Zn5S3F4 (P-4m2)
functional: r²SCAN+rVV10
net magnetization: 0.00 Bohr magnetons per atom

ZrCu2Si2 (P4/nmm)
functional: r2SCAN meta-GGA
net magnetization: 0.00 Bohr magnetons per atom